CdCN3H6Br3 (C2/c)
functional: r²SCAN+rVV10 shifted to the HSE06 gap
refractive index at 589 nm (nearly perpendicular to the bc plane): 1.75
refractive index at 589 nm (at 3° from c): 1.85
refractive index at 589 nm (along b): 1.86

RbPaPo3 (P63/mmc)
functional: r²SCAN+rVV10
mean Bader charge (Rb): 0.83 e
mean Bader charge (Pa): 1.71 e
mean Bader charge (Po): -0.85 e

Sc2Rh3Zn2 (C2/m)
functional: DFT (r2SCAN)
plasma frequency: 4.05 eV
rms Fermi velocity: 4.87 ×10⁵ m/s
resistivity times mean free path: 15.6 ×10⁻¹⁶ Ω m²
lowest plasma frequency: 3.49 eV
highest plasma frequency: 4.90 eV
resistivity times mean free path along best axis: 11.1 ×10⁻¹⁶ Ω m²

SrCu2AlSi (Imm2)
functional: DFT (r2SCAN)
bulk modulus: 80 GPa